First-principles data

Calculations on Cs2PbSnCl6 [Fm-3m] with r²SCAN yield a density of 3.771 g/cm3, an average nearest-neighbor distance of 3.023 Å, a lattice parameter a of 11.23 Å and a mean nearest-neighbour (NN) distance of chlorine for a coordination number of 2 of 2.808 Å.
With vdW-DF, we obtain for an isolated sheet of CuSnO2 [P4mm, No. 99] (1-layer) a calculated electronic band gap of 0.00 eV.
Calculations on the (110) surface of TiWRh2 [P4/mmm] (7.9 Å film) with PET-OMAD-S (machine-learned potential) yield a surface energy of 2.52 J m⁻².
With PBE0@PBE, we obtain for a neutral silicon antisite on the germanium site (site 2 of 2) in Ge2SiN4 [P2_1/m, No. 11] (supercell of 28 atoms) a calculated largest energy gap near the Fermi level of 5.259 eV and a calculated HOMO-LUMO energy gap ΔEHL of 5.259 eV.
With PBE, we obtain for dialuminum trisulfide(10-11) [R-3c, No. 167] (t_film = 7.5 Å) a conduction band minimum below the vacuum level of 4.15 eV.
With r²SCAN+D3(BJ), we obtain for distrontium nitride [R-3m, No. 166] (remark: doubtful: it includes the strain energy of another functional's geometry) an enthalpy of formation of -0.75 eV atom⁻¹.
With r²SCAN+SOC, we obtain for the (100) surface of HfZrO4 [I-4m2] (8.0 Å film) (remark: doubtful: it includes the strain energy of another functional's geometry) a surface energy of 1.09 J m⁻².
Calculations on Ge3Si2C3(11-20) [P3m1, No. 156] (t_film = 8.2 Å) with PBE yield an average nearest-neighbor distance of 1.931 Å, a geometric slab thickness excluding atomic radii of 8.709 Å and a min. internuclear distance of 1.357 Å.
Calculations on a neutral missing silicon atom in Mg2SnSiN4 [I-4, No. 82] (supercell of 40 atoms) with PBEsol yield a mean outward NN displacement Δr around the defect of 0.403 Å and a maximum atomic displacement in the host lattice of 0.407 Å.
Calculations on BiSbSeTe2 [R3m] with PBE+D3(BJ) yield an average volume per atom of 30.5 A^3/atom.
With PBEsol, we obtain for Cs2NaLiSiO4 [P1, No. 1] (remark: doubtful) a harmonic mean of the directional hole effective masses of 5.657 m₀.
With HSE06, we obtain for a sheet of GeC [P63/mmc] (5 layers) an IP of 5.34 eV.